Computed values

Task: estimate the transition-state theory on r2SCAN+rVV10 result for the etch step (*O)3Si(OH) + HCl(g) → (*O)3SiCl + H2O(g) (HCl replacing OH) on amorphous SiO₂ surface bearing 4.1 OH per square nanometre (one Si at the site coordinated before the step to O at 1.60, 1.63, 1.64 and 1.64 Å, 1.45 nm² simulation cell) (remark: this method missed its lab check on barriers; one patch of a glass that a learned potential made; one site of one small amorphous model; the surface is metastable, as it has a lower form).
Answer: lg(r/s⁻¹) per free surface site at 25 °C, starting from the gas at a pressure of 1 Torr -11.6, lg(r/s⁻¹) per free surface site at 250 °C, starting from the gas at a pressure of 1 Torr -5.7, lg(r/s⁻¹) per free surface site at 600 °C, starting from the gas at a pressure of 1 Torr -2.5, log10 k_ads→TS (s⁻¹) at 25 °C, adsorbed state as reactant -7.7, log10 k_ads→TS (s⁻¹) at 250 °C, adsorbed state as reactant 0.7 and log10 k_ads→TS (s⁻¹) at 600 °C, adsorbed state as reactant 5.2

Q: What does optB88-vdW//rev-vdW-DF2 give for Ti(NH₂)I₂* → Ti(NH)I₂* + H* on N/Ti-terminated TiN(100) (remark: the same calculation in rev-vdW-DF2 missed its lab check)?
A: The transition-state energy relative to the adsorbed reactant is 1.01 eV.

Task: estimate the LAK with a full core hole on r2SCAN geometries result for an O atom (neighbours Zn at 1.90 Å (which has 4 O), Ga at 1.95 Å (5 O), Zn at 1.98 Å (4 O), In at 2.32 Å (6 O)) in amorphous InGaZnO4 of low density (5.53 g/cm³) (defect-free, quenched sample 1, 1 eV broadening, energy scale calibrated to ZnO's measured peak) (remark: such values missed their lab check; a learned potential made the glass).
Answer: rising-edge energy at 0.25 Mb in the O K-edge absorption spectrum 532.38 eV, O K-edge XAS centroid (528–548 eV) 538.65 eV, energy position of peak 1 of 3 in the O K-edge X-ray absorption near-edge structure 534.4 eV, position of the 2nd of 3 oxygen K-edge absorption peaks 539.1 eV and energy of the 3rd of 3 absorption maxima at the oxygen K edge 545.7 eV

Q: What does PBEsol ΔSCF on r2SCAN+rVV10 geometries give for a C atom (bonded to 3 H and C; one of 3 alike) of intact adsorbed GaEt3 on hydroxyl-covered monoclinic HfO₂(-111) with OH densities of 2.3 nm⁻² (terminal) and 2.3 nm⁻² (bridging) (adsorbed at a surface density of 0.76 × 10¹⁴ per cm²) (remark: not checked against measurements)?
A: The C 1s binding energy shift relative to C bonded to 3 H and C in gas-phase GaEt3 is -0.92 eV.